DFT results

DFT (r2SCAN) run on SrMg5Te6 (C2/m) finished: conduction-band effective mass = 0.30 m_0
MS-B86bl run on O₂Pr₂Se (P3̄m1) finished: near-Fermi-level density of states (DOS, window half-width ≈ 0.2 eV) = 1.668 states/eV per atom, spin polarisation in the vicinity of the Fermi level = 100 %, largest on-site spin moment = 1.893 Bohr magnetons
DFT (LDA) run on fcc Ar (Fm3̄m), pressurized to 6 GPa finished: conduction-band effective mass = 0.43 m_0; vs measured: Ar (solid, Fm-3m) at ambient pressure: electron mass = 0.5 m_e (from Wannier series of Xe impurity, impurity exciton spectra)
LDA (VWN) run on Os₄Pd₅ (I4/mmm) finished: near-Fermi-level density of states (DOS, window half-width ≈ 0.2 eV) = 1.104 states/eV per atom